Q: What does HSE06 give for Sn at the Cr position (Sn_{Cr}) in MgCr3VS8 (R3m, #160) (1 out of 6) (remark: doubtful: it includes the strain energy of another functional's geometry)?
A: The energy of substitution is 0.8 eV.

Q: What does GAM give for O substituting for C in Mn23C6 (Fm-3m) (1 in 6) (remark: doubtful: it includes the strain energy of another functional's geometry)?
A: The energy of substitution is -0.1 eV.

Q: What does r2SCAN give for Se at the O position (Se_{O}) in ferroelectric LiTaO3 (R3c, #161) (1 out of 24) (remark: doubtful: the cell isn't fully relaxed)?
A: The energy of substitution is 5.8 eV.

Q: What does r2SCAN+SOC give for Ta at the Pt position (Ta_{Pt}) (site 1 of 3) in PtS (P42/m, #84) (1 out of 16) (remark: doubtful: it includes the strain energy of another functional's geometry)?
A: The energy of substitution is 1.0 eV.

Q: What does SG4 give for Ta at the Hf position (Ta_{Hf}) in ordered Hf0.5Ti0.5Te2 (P2/m, #10) (1 out of 4) (remark: doubtful: it includes the strain energy of another functional's geometry)?
A: The energy of substitution is 1.4 eV.

Q: What does SOGGA give for Si substituting for P (site 2 of 2) in B2PSb (R3m) (1 in 18) (remark: doubtful: it includes the strain energy of another functional's geometry)?
A: The energy of substitution is 0.3 eV.

Task: estimate the LDA result for C at the N position (C_{N}) (site 4 of 6) in TiVW4N6 (Pm, #6) (1 out of 12) (remark: doubtful: it includes the strain energy of another functional's geometry).
Answer: energy of substitution 1.5 eV

Task: estimate the HSE06 result for Li at the Cd position (Li_{Cd}) (site 2 of 4) in Cd4GeSe6 (Cc, #9) (1 out of 16) (remark: doubtful: it includes the strain energy of another functional's geometry).
Answer: energy of substitution 0.6 eV